Calculated properties

Task: estimate the PBEsol result for ordered TiSi$_{1.25}$Ge$_{0.75}$ [Cm, monoclinic] (lattice parameters set to Zr$_4$Si$_5$Ge$_3$ values).
Answer: DOS near E$_F$ (about ±0.4 eV) 0.426 states/eV per atom

Measurements on F3Mn (monoclinic, C2/c) find an ordered moment of 4 μB (for Mn, neutron diffraction).
Task: estimate the r2SCAN result for F$_3$Mn [Pm$\bar{3}$m, cubic] (↑↓↑↓ spin stacking of (111) planes).
Answer: DOS near E$_F$ (about ±0.4 eV) 0.608 states/eV per atom and largest single-site spin moment (m$_{max}$) 3.307 μ_B

Task: estimate the r2SCAN+D3(BJ) result for TiSn2Pt2Se10 [C2/m] (at 1.5 GPa).
Answer: DOS near E$_F$ (about ±0.4 eV) 0.156 states/eV per atom

Task: estimate the SCAN result for HfTi4S10 [P-3m1] (-3% biaxial strain in the (0001) plane).
Answer: DOS near E$_F$ (about ±0.4 eV) 0.156 states/eV per atom

Task: estimate the PBEsol result for Zr4C2NO [Cmmm].
Answer: DOS near E$_F$ (about ±0.4 eV) 0.284 states/eV per atom

Task: estimate the r2SCAN result for Ru5NiSi6 [C2/m].
Answer: DOS near E$_F$ (about ±0.4 eV) 0.414 states/eV per atom

Task: estimate the r2SCAN+rVV10 result for CeY3Rh4P4 [C2] (+2% biaxial strain in the (001) plane) (remark: doubtful: the average over energy may be far from the value at the Fermi level itself, and can even change the other way).
Answer: DOS near E$_F$ (about ±0.4 eV) 0.858 states/eV per atom

Task: estimate the v2-sregTM result for AlNi$_3$U$_2$ [P6$_3$/mmc, hexagonal] (ε_[11$\bar{2}$0] = +2.4%, uniaxial).
Answer: DOS near E$_F$ (about ±0.4 eV) 1.350 states/eV per atom, degree of spin polarisation around E$_F$ 15.82 % and largest single-site spin moment (m$_{max}$) 1.394 μ_B

Task: estimate the r2SCAN result for Co$_6$Fe$_3$Ni$_2$Pd$_4$ [P1, triclinic].
Answer: DOS near E$_F$ (about ±0.4 eV) 0.982 states/eV per atom, degree of spin polarisation around E$_F$ -73.43 % and largest single-site spin moment (m$_{max}$) 2.926 μ_B

Q: What does r2SCAN give for Ba3MnSb2O6 [P-3m1] (at 3 GPa)?
A: The DOS near E$_F$ (about ±0.4 eV) is 0.174 states/eV per atom, the degree of spin polarisation around E$_F$ is 25.28 % and the largest single-site spin moment (m$_{max}$) is 4.341 μ_B.

Task: estimate the r2SCAN-L result for Ba3Ta2CrO9 [P-3m1] (-2% uniaxial strain along [0001]).
Answer: DOS near E$_F$ (about ±0.4 eV) 0.144 states/eV per atom, degree of spin polarisation around E$_F$ -74.30 % and largest single-site spin moment (m$_{max}$) 2.366 μ_B

Task: estimate the PBEsol result for Ti2CoNiGe2 [Pmc21] (on the lattice of Ti2CoIrGe2).
Answer: DOS near E$_F$ (about ±0.4 eV) 0.800 states/eV per atom, G$_H$ 73.96 GPa, VRH-averaged elastic modulus E 188.0 GPa, Hill-averaged Poisson ratio 0.271, aggregate compressional wave velocity V$_P$ 5.801 km s⁻¹ and transverse sound velocity v$_t$ of the polycrystalline aggregate 3.252 km s⁻¹

Task: estimate the r2SCAN result for RhSn$_2$ [Cmce, orthorhombic] (+2% (010) biaxial strain, out-of-plane dimension fixed).
Answer: DOS near E$_F$ (about ±0.4 eV) 0.368 states/eV per atom, strain energy E$_s$ 12.83 meV/atom and mean in-plane stress σ$_∥$ (positive = tensile) 4.787 GPa

Q: What does PBEsol give for Hf3Zr2WN6 [P3m1]?
A: The DOS near E$_F$ (about ±0.4 eV) is 0.363 states/eV per atom, the G$_H$ is 144.6 GPa, the VRH-averaged elastic modulus E is 371.1 GPa, the C11 is 513.0 GPa, the C12 is 171.7 GPa and the C13 is 168.0 GPa.

Task: estimate the LAK result for O$_6$SnV$_2$ [P$\bar{3}$1m, trigonal] (↑↓↑↓ spin stacking of (11$\bar{2}$0) planes).
Answer: DOS near E$_F$ (about ±0.4 eV) 0.343 states/eV per atom and largest single-site spin moment (m$_{max}$) 0.752 μ_B

Task: estimate the r2SCAN result for Au3InSbBi [P21/m].
Answer: DOS near E$_F$ (about ±0.4 eV) 0.367 states/eV per atom

Q: What does LDA give for Co$_6$NiTa$_2$V$_2$ [P3m1, trigonal]?
A: The DOS near E$_F$ (about ±0.4 eV) is 0.950 states/eV per atom.

Q: What does r2SCAN give for Ni$_8$Zr [I4/mmm, tetragonal] (↑↓↑↓ spin stacking of (001) planes)?
A: The DOS near E$_F$ (about ±0.4 eV) is 1.317 states/eV per atom, the largest single-site spin moment (m$_{max}$) is 0.212 μ_B and the energy with respect to the ferromagnetically initialized state is 25.39 meV per Ni atom.

Q: What does PBEsol give for Al$_3$BCo$_6$Y$_2$ [P$\bar{6}$m2, hexagonal] (ε_[0001] = -2%, uniaxial)?
A: The DOS near E$_F$ (about ±0.4 eV) is 0.978 states/eV per atom, the largest single-site spin moment (m$_{max}$) is 0.000 μ_B and the tension-positive uniaxial stress is -2.616 GPa.

Q: What does TM give for B$_6$V$_5$ [Cmmm, orthorhombic] (biaxially strained by -1.2% in the (001) plane)?
A: The DOS near E$_F$ (about ±0.4 eV) is 0.362 states/eV per atom.

Task: estimate the HSE06 result for CaGaSn [P6$_3$/mmc, hexagonal] (under 2 GPa pressure) (remark: doubtful).
Answer: DOS near E$_F$ (about ±0.4 eV) 0.112 states/eV per atom

Q: What does r2SCAN+D3(BJ) give for NbS$_5$Te$_3$W$_3$ [P3m1, trigonal] (+3% (0001) biaxial strain, out-of-plane dimension fixed)?
A: The DOS near E$_F$ (about ±0.4 eV) is 0.242 states/eV per atom, the strain energy E$_s$ is 24.57 meV/atom and the mean in-plane stress σ$_∥$ (positive = tensile) is 6.193 GPa.

Task: estimate the PBEsol result for CoFe$_3$Ni$_4$Pt$_4$ [Pmm2, orthorhombic] (shear strain of +3.6% between the [001] and [100] directions).
Answer: DOS near E$_F$ (about ±0.4 eV) 0.910 states/eV per atom, degree of spin polarisation around E$_F$ -50.69 %, largest single-site spin moment (m$_{max}$) 2.978 μ_B, strain energy E$_s$ 7.020 meV/atom and shear stress 5.027 GPa

Q: What does r2SCAN give for GeLa$_4$PTe$_2$ [P2/m, monoclinic]?
A: The DOS near E$_F$ (about ±0.4 eV) is 0.331 states/eV per atom.